First-principles data

- YPt2In (P6_3/mmc, no. 194): r2SCAN meta-GGA vibrational contribution to the free energy at 50 K 20 meV per atom, vibrational contribution to the free energy at 100 K 13 meV per atom, vibrational contribution to the free energy at 200 K -14 meV per atom, vibrational contribution to the free energy at 298 K -52 meV per atom, vibrational contribution to the free energy at 600 K -216 meV per atom, vibrational contribution to the free energy at 1000 K -492 meV per atom
- Y3Pd (Pnma, no. 62): r2SCAN meta-GGA vibrational contribution to the free energy at 50 K 19 meV per atom, vibrational contribution to the free energy at 100 K 12 meV per atom, vibrational contribution to the free energy at 200 K -15 meV per atom, vibrational contribution to the free energy at 298 K -54 meV per atom, vibrational contribution to the free energy at 600 K -219 meV per atom, vibrational contribution to the free energy at 1000 K -498 meV per atom
- rhabdophane-type YPO4: r2SCAN meta-GGA vibrational contribution to the free energy at 50 K 89 meV per atom, vibrational contribution to the free energy at 100 K 87 meV per atom, vibrational contribution to the free energy at 200 K 79 meV per atom, vibrational contribution to the free energy at 298 K 64 meV per atom, vibrational contribution to the free energy at 600 K -12 meV per atom, vibrational contribution to the free energy at 1000 K -166 meV per atom
- ordered Sr0.5Ca0.5Te (R-3m, no. 166): r2SCAN+rVV10 vibrational contribution to the free energy at 50 K 20 meV per atom, vibrational contribution to the free energy at 100 K 13 meV per atom, vibrational contribution to the free energy at 200 K -14 meV per atom, vibrational contribution to the free energy at 298 K -53 meV per atom, vibrational contribution to the free energy at 600 K -216 meV per atom, vibrational contribution to the free energy at 1000 K -492 meV per atom
- Mg3ZnO4 (R-3m): r2SCAN meta-GGA vibrational contribution to the free energy at 50 K 68 meV per atom, vibrational contribution to the free energy at 100 K 68 meV per atom, vibrational contribution to the free energy at 200 K 62 meV per atom, vibrational contribution to the free energy at 298 K 49 meV per atom, vibrational contribution to the free energy at 600 K -26 meV per atom, vibrational contribution to the free energy at 1000 K -181 meV per atom
- Cu2FeF6 (P2_1/c, no. 14): r2SCAN+U vibrational contribution to the free energy at 50 K 47 meV per atom, vibrational contribution to the free energy at 100 K 45 meV per atom, vibrational contribution to the free energy at 200 K 32 meV per atom, vibrational contribution to the free energy at 298 K 10 meV per atom, vibrational contribution to the free energy at 600 K -97 meV per atom, vibrational contribution to the free energy at 1000 K -297 meV per atom
- ZnSnAsP (I2_12_12_1, no. 24): r2SCAN meta-GGA vibrational contribution to the free energy at 50 K 34 meV per atom, vibrational contribution to the free energy at 100 K 30 meV per atom, vibrational contribution to the free energy at 200 K 12 meV per atom, vibrational contribution to the free energy at 298 K -17 meV per atom, vibrational contribution to the free energy at 600 K -148 meV per atom, vibrational contribution to the free energy at 1000 K -380 meV per atom
- epsilon-Cu15Si4: r2SCAN meta-GGA vibrational contribution to the free energy at 50 K 34 meV per atom, vibrational contribution to the free energy at 100 K 31 meV per atom, vibrational contribution to the free energy at 200 K 14 meV per atom, vibrational contribution to the free energy at 298 K -14 meV per atom, vibrational contribution to the free energy at 600 K -141 meV per atom, vibrational contribution to the free energy at 1000 K -369 meV per atom
- FeTiTaO6 (P42nm): r2SCAN+U vibrational contribution to the free energy at 50 K 69 meV per atom, vibrational contribution to the free energy at 100 K 68 meV per atom, vibrational contribution to the free energy at 200 K 60 meV per atom, vibrational contribution to the free energy at 298 K 45 meV per atom, vibrational contribution to the free energy at 600 K -37 meV per atom, vibrational contribution to the free energy at 1000 K -201 meV per atom
- K3GeSe3 (C2/m, no. 12): r2SCAN+rVV10 vibrational contribution to the free energy at 50 K 22 meV per atom, vibrational contribution to the free energy at 100 K 15 meV per atom, vibrational contribution to the free energy at 200 K -11 meV per atom, vibrational contribution to the free energy at 298 K -49 meV per atom, vibrational contribution to the free energy at 600 K -210 meV per atom, vibrational contribution to the free energy at 1000 K -483 meV per atom
- BaAl2O4 (Ama2, no. 40): r2SCAN meta-GGA vibrational contribution to the free energy at 50 K 77 meV per atom, vibrational contribution to the free energy at 100 K 75 meV per atom, vibrational contribution to the free energy at 200 K 64 meV per atom, vibrational contribution to the free energy at 298 K 47 meV per atom, vibrational contribution to the free energy at 600 K -39 meV per atom, vibrational contribution to the free energy at 1000 K -207 meV per atom
- ordered LiBa0.5Ca0.5P (P-3m1, no. 164): r2SCAN meta-GGA vibrational contribution to the free energy at 50 K 40 meV per atom, vibrational contribution to the free energy at 100 K 37 meV per atom, vibrational contribution to the free energy at 200 K 21 meV per atom, vibrational contribution to the free energy at 298 K -4 meV per atom, vibrational contribution to the free energy at 600 K -124 meV per atom, vibrational contribution to the free energy at 1000 K -342 meV per atom
- PdSO4 (C2/c): r2SCAN meta-GGA vibrational contribution to the free energy at 50 K 91 meV per atom, vibrational contribution to the free energy at 100 K 90 meV per atom, vibrational contribution to the free energy at 200 K 81 meV per atom, vibrational contribution to the free energy at 298 K 65 meV per atom, vibrational contribution to the free energy at 600 K -12 meV per atom, vibrational contribution to the free energy at 1000 K -165 meV per atom
- MgVO3 (Cmcm, no. 63): r2SCAN+U vibrational contribution to the free energy at 50 K 77 meV per atom, vibrational contribution to the free energy at 100 K 76 meV per atom, vibrational contribution to the free energy at 200 K 69 meV per atom, vibrational contribution to the free energy at 298 K 55 meV per atom, vibrational contribution to the free energy at 600 K -20 meV per atom, vibrational contribution to the free energy at 1000 K -175 meV per atom
- La3MoO6 (R-3, no. 148): r2SCAN+U vibrational contribution to the free energy at 50 K 51 meV per atom, vibrational contribution to the free energy at 100 K 49 meV per atom, vibrational contribution to the free energy at 200 K 37 meV per atom, vibrational contribution to the free energy at 298 K 17 meV per atom, vibrational contribution to the free energy at 600 K -85 meV per atom, vibrational contribution to the free energy at 1000 K -278 meV per atom
- Bi2Te3 (R3m, no. 160): r2SCAN+rVV10 vibrational contribution to the free energy at 50 K 13 meV per atom, vibrational contribution to the free energy at 100 K 3 meV per atom, vibrational contribution to the free energy at 200 K -32 meV per atom, vibrational contribution to the free energy at 298 K -78 meV per atom, vibrational contribution to the free energy at 600 K -267 meV per atom, vibrational contribution to the free energy at 1000 K -578 meV per atom